Simulation summary

crystal, system, method, remark, result
a free-standing (111) film of 4 cation layers cut from polar orthorhombic (Pca21) Hf0.5Zr0.5O2, "polar axis c, Hf and Zr in alternate planes, with 1 × (F⁻ added on the positive face and O replaced by F on the negative face) per 45 Å² cell", r2SCAN+rVV10, not checked against measurements, "fraction of the bulk polar displacement present at the slab centre, along the bulk polar direction 104 %; magnitude of the in-plane cation off-centering relative to the anions at the slab center 0.240 Å; polar displacement Δz (cation minus anion) in the central layers of the slab, toward the positive surface 0.183 Å"
"cubic HfO2 (111) slab model (space group P-43m, 5 cation layers, no substrate)", "at -6% biaxial strain, bare, held to its symmetry", r2SCAN+rVV10, not checked against measurements; keeps its phase only while its symmetry is held, "fraction of the bulk polar displacement present at the slab centre, along the bulk polar direction 12 %"